Simulation summary

At the r²SCAN with semicore states level, an In atom (bonded to 5 O at 2.05 to 2.41 Å) in a-InGaZnO4 at a low density of 4.75 g/cm³ (quenched sample no. 6, free of defects) (remark: such values missed their lab check, which had only other elements; a learned potential made the glass; the sign means little, as η is near 1) shows a ¹¹⁵In NQCC (C_Q) of -283 MHz.